Simulation summary

isolated Zn adatom at the A-type step (square microfacet) of Ag(111); r2SCAN+rVV10 (remark: this method missed its lab check on barriers; a lower route may have been missed); barrier for descending the step by a hop, from its upper edge: 0.181 eV
isolated Al adatom at the A-type step (square microfacet) of Hf(0001); RPBE (remark: the same calculation in r2SCAN+rVV10 missed its lab check on barriers; the program warned about an electronic state; the slab's magnetism may be an artefact); barrier for descending the step by a hop, from its upper edge: 0.986 eV; barrier for descending the step by exchange, from its upper edge: 0.439 eV